Simulation summary

formula	space group	system	method	remark	result
Cs3KAg2Sb2	Pm	-	HSE06	-	density 4.513 g cm⁻³; average nearest-neighbor distance 3.272 Å; lattice parameter a 6.902 Å; lattice parameter b 6.718 Å; length of lattice vector c 7.421 Å; angle β between the conventional lattice vectors a and c 106.4 °
Hf3Ta3Si4	Amm2, No. 38	-	r2SCAN	-	density 11.87 g cm⁻³; average nearest-neighbor distance 2.550 Å; lattice parameter a 3.641 Å; lattice parameter b 9.592 Å; length of lattice vector c 9.539 Å; ⟨d⟩ from the Hf site to its 6 NNs 2.718 Å
Ta3PdAu2Zn6	Cmmm, No. 65	-	r2SCAN	-	density 12.87 g cm⁻³; average nearest-neighbor distance 2.723 Å; lattice parameter a 4.049 Å; lattice parameter b 12.12 Å; length of lattice vector c 7.547 Å; ⟨d⟩ from the Pd site to its 12 NNs 2.751 Å
ScZrSnN	P-6m2, No. 187	-	r2SCAN	-	density 6.533 g cm⁻³; average nearest-neighbor distance 2.454 Å; lattice parameter a 3.289 Å; length of lattice vector c 14.59 Å; ⟨d⟩ from the Zr site to its 3 NNs 2.317 Å
ordered CaAuSi0.75Ge0.25	R3, No. 146	-	r2SCAN	-	density 6.735 g cm⁻³; average nearest-neighbor distance 2.609 Å; lattice parameter a 9.161 Å; length of lattice vector c 11.25 Å; ⟨d⟩ from the Au site to its 3 NNs 2.417 Å
Ni5CuSb2	R3m, No. 160	ordered, space group R3m, 75% unlike pairs	r2SCAN	-	density 9.483 g cm⁻³; average nearest-neighbor distance 2.483 Å; lattice parameter a 4.129 Å; length of lattice vector c 42.73 Å
Cs2WOBr5	I4mm, No. 107	-	r2SCAN	doubtful: a missing or small moment may come from starting with too little spin, or none	density 4.665 g cm⁻³; average nearest-neighbor distance 2.654 Å; lattice parameter a 7.496 Å; length of lattice vector c 10.96 Å; first-shell ⟨d⟩ at the W site 1.710 Å
SrPd3B	Imma, No. 74	-	r2SCAN	-	density 7.601 g cm⁻³; average nearest-neighbor distance 2.389 Å; lattice parameter a 5.455 Å; lattice parameter b 7.322 Å; length of lattice vector c 9.140 Å; ⟨d⟩ from the Pd site to its 2 NNs 2.194 Å
VSn2	P6222, No. 180	-	r2SCAN	-	density 8.093 g cm⁻³; average nearest-neighbor distance 2.891 Å; lattice parameter a 5.261 Å; length of lattice vector c 7.404 Å; shortest Sn nearest-neighbor distance 2.891 Å
Y2Pd6In	P-3m1	-	PBEsol	-	density 9.378 g cm⁻³; average nearest-neighbor distance 2.663 Å; lattice parameter a 5.654 Å; length of lattice vector c 5.956 Å; ⟨d⟩ from the Y site to its 15 NNs 3.209 Å
ordered AgAl0.25Ga0.75Te2	C2, No. 5	-	HSE06	-	density 5.685 g cm⁻³; average nearest-neighbor distance 2.677 Å; lattice parameter a 9.018 Å; lattice parameter b 12.13 Å; length of lattice vector c 9.017 Å; angle β between the conventional lattice vectors a and c 90.00 °
FePdAs	P4/nmm	-	r2SCAN	-	density 8.825 g cm⁻³; average nearest-neighbor distance 2.574 Å; lattice parameter a 3.744 Å; length of lattice vector c 6.368 Å; ⟨d⟩ from the As site to its 5 NNs 2.571 Å
La4ZnAg2In	R-3m, No. 166	-	r2SCAN	-	density 6.965 g cm⁻³; average nearest-neighbor distance 3.248 Å; lattice parameter a 5.441 Å; length of lattice vector c 26.55 Å; ⟨d⟩ from the Zn site to its 8 NNs 3.256 Å
Zr2HfTaC2N2	C2/m	-	r2SCAN	-	density 10.29 g cm⁻³; average nearest-neighbor distance 2.257 Å; lattice parameter a 10.73 Å; lattice parameter b 3.233 Å; length of lattice vector c 11.21 Å; angle β between the conventional lattice vectors a and c 100.0 °
Co2Sn3	P-3m1, No. 164	-	r2SCAN	-	density 8.973 g cm⁻³; average nearest-neighbor distance 2.625 Å; lattice parameter a 4.400 Å; length of lattice vector c 5.233 Å; first-shell ⟨d⟩ at the Sn site 2.843 Å
ordered Ba2Al0.5In0.5SnSb	Pm, No. 6	-	PBEsol	-	density 5.437 g cm⁻³; average nearest-neighbor distance 3.074 Å; lattice parameter a 8.338 Å; lattice parameter b 4.920 Å; length of lattice vector c 8.743 Å; angle β between the conventional lattice vectors a and c 93.51 °
NbPt4S6Se4	P3m1, No. 156	-	r2SCAN+rVV10	-	density 7.569 g cm⁻³; average nearest-neighbor distance 2.452 Å; lattice parameter a 3.580 Å; length of lattice vector c 27.30 Å; ⟨d⟩ from the Nb site to its 6 NNs 2.569 Å
Sc5Hf3C8	R-3m, No. 166	-	r2SCAN	-	density 7.017 g cm⁻³; average nearest-neighbor distance 2.314 Å; lattice parameter a 6.591 Å; length of lattice vector c 16.16 Å; ⟨d⟩ from the C site to its 6 NNs 2.331 Å
Fe2PtAl3	P4/mmm, No. 123	-	r2SCAN	-	density 8.707 g cm⁻³; average nearest-neighbor distance 2.475 Å; lattice parameter a 2.911 Å; length of lattice vector c 8.727 Å; ⟨d⟩ from the Pt site to its 14 NNs 2.769 Å
TiW7	P4/mmm	-	r2SCAN	-	density 17.44 g cm⁻³; average nearest-neighbor distance 2.742 Å; lattice parameter a 4.480 Å; length of lattice vector c 6.333 Å; ⟨d⟩ from the Ti site to its 8 NNs 2.746 Å
Ti5Fe4Au	P4/mmm, No. 123	-	r2SCAN	-	density 8.100 g cm⁻³; average nearest-neighbor distance 2.573 Å; lattice parameter a 2.915 Å; length of lattice vector c 15.92 Å; ⟨d⟩ from the Au site to its 14 NNs 2.991 Å
TaMoN2	Pmma, No. 51	-	r2SCAN	-	density 12.27 g cm⁻³; average nearest-neighbor distance 2.183 Å; lattice parameter a 5.553 Å; lattice parameter b 2.933 Å; length of lattice vector c 5.068 Å; ⟨d⟩ from the Mo site to its 6 NNs 2.188 Å
V2W2C3	C2/m, No. 12	-	r2SCAN	-	density 11.35 g cm⁻³; average nearest-neighbor distance 2.057 Å; lattice parameter a 9.795 Å; lattice parameter b 2.974 Å; length of lattice vector c 5.143 Å; angle β between the conventional lattice vectors a and c 99.03 °
C18H14O2Se2	P-1, No. 2	-	r2SCAN+D3(BJ)	-	density 1.826 g cm⁻³; average nearest-neighbor distance 1.174 Å; lattice parameter a 3.859 Å; lattice parameter b 10.05 Å; length of lattice vector c 10.78 Å; ⟨d⟩ from the Se site to its 2 NNs 1.874 Å
Mg2CuAlS4	I-42m, No. 121	-	r2SCAN	-	density 2.720 g cm⁻³; average nearest-neighbor distance 2.316 Å; lattice parameter a 5.472 Å; length of lattice vector c 10.90 Å; ⟨d⟩ from the S site to its 4 NNs 2.368 Å
Hf2Nb2WC5	R3m	R3m order with 30% unlike pairs	r2SCAN	-	density 11.37 g cm⁻³; average nearest-neighbor distance 2.243 Å; lattice parameter a 3.192 Å; length of lattice vector c 78.13 Å
C2N4O4Se3	C2/c	-	HSE06+D3	-	density 2.865 g cm⁻³; average nearest-neighbor distance 1.435 Å; lattice parameter a 14.12 Å; lattice parameter b 8.722 Å; length of lattice vector c 8.904 Å; angle β between the conventional lattice vectors a and c 126.3 °
Mn5Ge	R32	-	PBEsol	not the ground state	density 8.838 g cm⁻³; average nearest-neighbor distance 2.464 Å; lattice parameter a 4.287 Å; length of lattice vector c 12.30 Å; ⟨d⟩ from the Mn site to its 12 NNs 2.487 Å
CdSb4Te7	P-3m1	-	r2SCAN+rVV10	-	density 6.441 g cm⁻³; average nearest-neighbor distance 3.020 Å; lattice parameter a 4.312 Å; length of lattice vector c 23.90 Å; ⟨d⟩ from the Cd site to its 6 NNs 3.013 Å
CeFe2Zn3	P6/mmm, No. 191	-	PBEsol	doubtful	density 8.162 g cm⁻³; average nearest-neighbor distance 2.579 Å; lattice parameter a 4.983 Å; length of lattice vector c 4.238 Å; ⟨d⟩ from the Zn site to its 8 NNs 2.526 Å
Mg3AuIn2	P4/mmm, No. 123	-	r2SCAN	-	density 6.603 g cm⁻³; average nearest-neighbor distance 2.970 Å; lattice parameter a 3.324 Å; length of lattice vector c 11.37 Å; first-shell ⟨d⟩ at the Mg site 3.123 Å
Ti4C3Sb	R-3m, No. 166	-	r2SCAN	-	density 5.738 g cm⁻³; average nearest-neighbor distance 2.222 Å; lattice parameter a 3.151 Å; length of lattice vector c 35.27 Å; ⟨d⟩ from the Sb site to its 12 NNs 3.058 Å